Computed values

- ScVPt2Sn2 (space group Pmn21): r2SCAN mean electron effective mass 4.20 electron masses
- TaRbSiS5 (space group #2): r2SCAN+rVV10 mean electron effective mass 0.43 electron masses
- USCl3 (space group #74): r2SCAN+rVV10 mean electron effective mass 30.00 electron masses
- SnV2P3O12 (space group #5): r2SCAN+U mean electron effective mass 14.00 electron masses
- TiCaN2 (space group #33): r2SCAN mean electron effective mass 0.98 electron masses
- IrCuBiO6 (space group #7): r2SCAN mean electron effective mass 1.00 electron masses
- ThCdRb2S4 (space group #10): r2SCAN+rVV10 mean electron effective mass 0.81 electron masses
- VKCl2F (space group #123): r2SCAN+U mean electron effective mass 1.60 electron masses
- Pb2YTaO6 (space group C2/m): r2SCAN mean electron effective mass 0.36 electron masses
- HfSc2Ag2S6 (space group #162): r2SCAN mean electron effective mass 0.65 electron masses
- HfY2O5 (space group #62): r2SCAN mean electron effective mass 0.83 electron masses
- U3Ba4KO12 (space group #229): r2SCAN+U mean electron effective mass 8.10 electron masses
- hexacelsian (Al2BaSi2O8) (space group #147): r2SCAN mean electron effective mass 0.51 electron masses
- K2ZnPd2O6 (space group C2/m): r2SCAN mean electron effective mass 2.20 electron masses
- CsRbN2H4 (space group #6): r2SCAN+rVV10 mean electron effective mass 0.41 electron masses
- ErGdRb2S4 (space group #164): r2SCAN+rVV10 mean electron effective mass 0.68 electron masses